First-principles data

formula  space group  system  expt.  theory  result
Ni5Si2  C2/c  -  Ni5Si2 (hexagonal, P321): density = 7.58 g/cm³  r2SCAN  density 7.657 g/cm³; mean distance to the nearest neighbour 2.273 Å; lattice constant a 11.02 Å; lattice constant b 5.661 Å; lattice constant c 4.863 Å; β of the conventional cell 90.01 °
HfAg8  I4/mmm  -  -  PBEsol  density 11.21 g/cm³; mean distance to the nearest neighbour 2.880 Å; lattice constant a 8.763 Å; lattice constant c 4.017 Å; mean distance from the Hf site to its 12 nearest neighbours 2.895 Å
Ta3Au3Zn3Al2Ga  P-1  -  -  r2SCAN  density 12.67 g/cm³; mean distance to the nearest neighbour 2.746 Å; lattice constant a 5.775 Å; lattice constant b 8.620 Å; lattice constant c 9.070 Å; mean distance from the Ta site to its 12 nearest neighbours 2.824 Å
Mo2GaC  P-6m2  -  Mo2GaC (P63/mmc): density = 8.79 g/cm³ (theoretical density from lattice parameters)  r2SCAN  density 8.696 g/cm³; mean distance to the nearest neighbour 2.316 Å; lattice constant a 2.915 Å; lattice constant c 7.100 Å; shortest distance from Mo to another atom 2.170 Å
InGaBi2  Ama2  -  -  PBEsol  density 7.238 g/cm³; mean distance to the nearest neighbour 2.775 Å; lattice constant a 9.225 Å; lattice constant b 9.214 Å; lattice constant c 13.01 Å
MnGeO2  P4/nmm  -  -  r2SCAN+rVV10  density 4.993 g/cm³; mean distance to the nearest neighbour 2.059 Å; lattice constant a 3.793 Å; lattice constant c 7.378 Å; mean distance from the Mn site to its 4 nearest neighbours 2.036 Å
Mg2HfGeO6  R3  R3 order with 54% unlike pairs  -  HSE06  density 6.323 g/cm³; mean distance to the nearest neighbour 1.937 Å; lattice constant a 5.121 Å; lattice constant c 27.45 Å
Hf5ZrO3  R3  -  -  r2SCAN  density 12.34 g/cm³; mean distance to the nearest neighbour 2.295 Å; lattice constant a 5.569 Å; lattice constant c 15.51 Å; mean distance from the O site to its 6 nearest neighbours 2.312 Å